First-principles data

MnS2 (space group Pa-3)
functional: SCAN
DOS within ~0.4 eV of E_F: 0.135 states/eV per atom
spin polarisation near the Fermi level: -85.68 %
largest local spin magnetic moment μ_spin: 1.143 μ_B
expt.: MnS2 (pyrite, Pa-3): ordered moment 5 μB (for Mn)

Bi2Sb2S3Te3 (space group No. 8), (0 1 0) surface plane, film 4.1 angstroms in thickness
functional: DFT (PBE)
valence band maximum below the vacuum level: 4.70 eV

Ga4Al4As3Sb5 (space group No. 1), zinc on the gallium site (site 1 of 4), substituted fraction x = 1/8
functional: DFT (PBE)
substitutional energy: 0.29 eV

BiSb3 (space group No. 160), germanium on the antimony site (next to 6 Sb), substituted fraction x = 1/21
functional: DFT (PBE)
DOS within ~0.4 eV of E_F: 0.224 states/eV per atom

SnGeSi2O8 (space group C2), Sb substituting for Ge, 1 in 4
functional: DFT (PBEsol)
unit-cell edge length a: 7.257 Å
b-axis lattice constant: 7.011 Å
lattice constant c: 7.397 Å
mean dopant–neighbour distance over the 4 closest atoms: 1.979 Å
lattice volume change on a per-atom basis: 2.150 %

GaAlN2 (space group No. 156), (11-20) surface plane, film 6.3 angstroms in thickness
functional: PBE+D3
electron affinity: 3.58 eV

Mn2V2O7 (space group No. 12)
functional: CHGNet 0.3.0 (machine-learned potential)
bulk modulus B_0: 74 GPa

PbSO3 (space group P21/m), (010) surface, 5.3 Å film
functional: HSE06@PBE
electron affinity: 2.56 eV

RbBH4, film, in (001) orientation,, slab thickness of about 10 Å, indexed in the ordered cell, H atoms nearest the surface replaced with F
functional: DFT (PBE)
valence band maximum below the vacuum level: 6.35 eV

Ga4Al4N2As5P (space group No. 8)
functional: DFT (PBE)
enthalpy of mixing ΔH_mix from the Cm end members Ga2Al2NP3 and Ga2Al2NAs3: 10.63 meV/atom

gray selenium (Se), substitutional bismuth, +1.6% (0001) epitaxial strain, dopant fraction 1/27
functional: hybrid DFT (HSE06)
largest local spin magnetic moment μ_spin: 0.054 μ_B

In4AlAs5 (space group No. 8), (0 1 0) surface plane, film 6.5 angstroms in thickness
functional: DFT (PBE)
electron affinity: 4.50 eV

CoNiCu (space group No. 156)
functional: MACE-MPA-0 (machine-learned potential)
lowest Γ-point phonon frequency excluding acoustic modes (imaginary reported as negative): 105.2 cm⁻¹

SiSn (space group No. 160), arsenic on the tin site (next to 4 Sn), substituted fraction x = 1/16
functional: DFT (r2SCAN)
DOS within ~0.4 eV of E_F: 0.141 states/eV per atom

InScAl2O6 (space group P21/c)
functional: vdW-DF-cx
remark: doubtful: it includes the strain energy of another functional's geometry
enthalpy of formation: -2.75 eV/atom

PbTe (space group Fm-3m), Sb substituting for Te, 1 in 16
functional: r2SCAN+rVV10
remark: doubtful
substitutional energy: 1.36 eV